According to r²SCAN, a crystalline Hf3AlC4 electrode on a-HfSiO4, with 2 interfacial O atoms per nm² (remark: a learned potential made the glass) has a work function of the metal surface exposed by separating the interface of 4.478 eV and a rigid work of separation of 2.334 J m⁻².
At the r²SCAN level, crystalline Zr3WC4 on amorphous Al2O3 with 2 O/nm² between them (remark: a learned potential made the glass) shows a work function of the metal surface exposed by separating the interface of 4.442 eV and a rigid work of separation of 3.097 J m⁻².
According to r²SCAN, a Ti3Sb electrode on a-HfSiO4 (remark: a learned potential made the glass) has a work function of the metal surface exposed by separating the interface of 3.726 eV and a rigid work of separation of 1.226 J m⁻².
At the r²SCAN level, a crystalline Ag3Os electrode on a-ZrO2, with 2 interfacial O atoms per nm² (remark: a learned potential made the glass) shows a work function of the metal surface exposed by separating the interface of 5.290 eV and a rigid work of separation of 2.121 J m⁻².
According to r²SCAN, a crystalline NbTaC2 electrode on a-Al2O3 (remark: a learned potential made the glass) has a work function of the metal surface exposed by separating the interface of 3.670 eV and a rigid work of separation of 1.370 J m⁻².
At the r²SCAN level, a crystalline CrRu electrode on a-Al2O3, with 7 interfacial O atoms per nm² (remark: a learned potential made the glass) shows a work function of the metal surface exposed by separating the interface of 5.662 eV and a rigid work of separation of 2.079 J m⁻².
According to r²SCAN, a Mo3Ir electrode on a-ZrO2 (remark: a learned potential made the glass) has a work function of the metal surface exposed by separating the interface of 4.113 eV and a rigid work of separation of 2.743 J m⁻².
At the r²SCAN level, a RuW electrode on a-ZrO2 (remark: a learned potential made the glass) shows a work function of the metal surface exposed by separating the interface of 4.356 eV and a rigid work of separation of 2.618 J m⁻².
At the r²SCAN level, largely disordered OsPb on amorphous Al2O3 (remark: a learned potential made the glass) shows a work function of the metal surface exposed by separating the interface of 3.975 eV and a rigid work of separation of 0.470 J m⁻².
According to r²SCAN, a crystalline Zr electrode on a-HfO2, with 7 interfacial O atoms per nm² (remark: a learned potential made the glass) has a work function of the metal surface exposed by separating the interface of 3.734 eV and a rigid work of separation of 3.314 J m⁻².
According to r²SCAN, a crystalline HfTaN2 electrode on a-Al2O3, with 7 interfacial O atoms per nm² (remark: a learned potential made the glass) has a work function of the metal surface exposed by separating the interface of 5.359 eV.
At the r²SCAN level, a PdSi electrode on a-HfO2 (remark: a learned potential made the glass) shows a work function of the metal surface exposed by separating the interface of 4.816 eV and a rigid work of separation of 1.445 J m⁻².